Calculated properties

La2IrPt (P21/m); DFT (r2SCAN); mean Bader charge (La): 1.46 e; mean Bader charge (Ir): -1.53 e; mean Bader charge (Pt): -1.39 e
Y6PtSe2S3 (C2/m); DFT (r2SCAN); mean Bader charge (Y): 1.76 e; mean Bader charge (Pt): -2.41 e; mean Bader charge (Se): -1.57 e; mean Bader charge (S): -1.67 e
CoCu (R-3m); DFT (r2SCAN); mean Bader charge (Co): 0.01 e; mean Bader charge (Cu): -0.01 e
Ti10Ga6N (P-31m); DFT (r2SCAN); mean Bader charge (Ti): 1.17 e; mean Bader charge (Ga): -1.64 e; mean Bader charge (N): -1.90 e